Computed values

InPO4 (space group I41/amd, #141) / an optimally tuned hybrid (PBE-based) / optimally tuned short-range exact-exchange fraction: 31.4 % / spread of the WF selected for tuning: 0.87 Å²
Cu3K3As2S6(10-11) surface (space group R32, #155) / r2SCAN meta-GGA / surface formation energy: 0.1 J/m²